Calculated properties

formula	method	remark	ΔEf [eV per atom]
non-crystalline Si0.8La0.2O1.9	DFT-r2SCAN	a learned potential made the glass	-3.072
non-crystalline La0.5Si0.37Al0.13O1.69	DFT-r2SCAN	a learned potential made the glass	-3.386
amorphous Si49.5Al40.5Ta10 oxide	DFT-r2SCAN	a learned potential made the glass	-2.98
non-crystalline As0.29Te0.142S0.568	r²SCAN+D3	a learned potential made the glass	-0.00477
non-crystalline Ge0.115As0.24Sb0.13Se0.515	r²SCAN+D3	a learned potential made the glass	-0.0908
amorphous Sb19Ge15S66	r²SCAN+D3	a learned potential made the glass	-0.234
non-crystalline Si0.85Al0.1Mg0.05O1.9	DFT-r2SCAN	a learned potential made the glass	-2.92
non-crystalline Si0.45Al0.35La0.2O1.72	DFT-r2SCAN	a learned potential made the glass	-3.163